HSE06 hybrid DFT gives tetragonal GaMnCu2Se4 in I-42m a magnetic moment of 0.50 μ_B/atom.

HSE06 hybrid DFT gives orthorhombic Al6CuCo5 in Cmmm a DOS within ~0.4 eV of E_F of 0.262 states/eV per atom, a DOS spin polarization near E_F of -9.61 % and a maximum atom-resolved spin moment of 1.273 μ_B.

LAK predicts that orthorhombic ZrAg2Rb2Se4 in C222 (at a pressure of 1 GPa) has a median of the optical transition energies of 5.614 eV.

GFN1-xTB (tight binding) gives trigonal GeSi10C5 in P3m1 (at a pressure of 12 GPa) a DOS within ~0.4 eV of E_F of 0.266 states/eV per atom.

GFN1-xTB (tight binding) predicts that orthorhombic tungsten sulfoselenide in Imm2 (remark: doubtful: it relaxed to a cell whose proportions differ from the given one's by over 8%) has a total energy minus that of the C2/m configuration in which 65% of pairs are unlike of 0.211 meV/atom.

MACE-MPA-0 (machine-learned potential) gives tetragonal Ca2TeSe2 in I4/mmm a ΔH_f of -1.47 eV/atom.

PET-OMAD-S (machine-learned potential) gives monoclinic ordered Ga0.5Al3.5NAs3 in Pm a ΔH_f of -0.41 eV/atom.

PET-OMat-S+D3(BJ) (machine-learned potential) gives trigonal ordered MoS0.5Se1.5 in P3m1 ((0001)-plane biaxial strain: +1.5%) (remark: without LO-TO splitting) an ω_max(Γ) of 430 cm^-1.

LAK predicts that tetragonal AlAu3Sr2Ge4 in P-4m2 ([001] axis strained uniaxially by -0.8%) has a DOS within ~0.2 eV of E_F of 0.278 states/eV per atom.

RPA@r2SCAN gives orthorhombic In2AgAuNi2 in Amm2 a ΔH_f of -0.07 eV/atom.

PBEsol+U gives cubic FeTiO3 in Pm-3m a magnetic moment of 0.83 μ_B/atom.

PET-OMat-S (machine-learned potential) predicts that Os2Ir in C2/m has a lowest Γ-point phonon frequency excluding acoustic modes (imaginary reported as negative) of 97.96 cm^-1.

r2SCAN meta-GGA predicts that rhombohedral Ga5NAs3Bi in R3m has a density of 6.001 g/cm^3, an avg. NN distance r_NN of 2.335 Å, a lattice parameter a of 3.948 Å, a lattice parameter c of 48.98 Å and an average distance from the Bi site to its 4 nearest neighbors of 2.654 Å.

HSE06 hybrid DFT gives orthorhombic AgCaSb in Pnma ((001)-plane biaxial strain: +1%) a distance from Sb to its farthest first-shell neighbor of 3.321 Å and an ε_⊥ (normal to the (001) plane) of -0.830 %.

r2SCAN meta-GGA gives monoclinic bismuth selenide in P2_1/m a median of the optical transition energies of 3.091 eV.

SG4 predicts that VNi3Se4 in P-42m has a DOS within ~0.4 eV of E_F of 0.852 states/eV per atom and a total energy with respect to the P-43m-ordered phase of 96.86 meV/atom.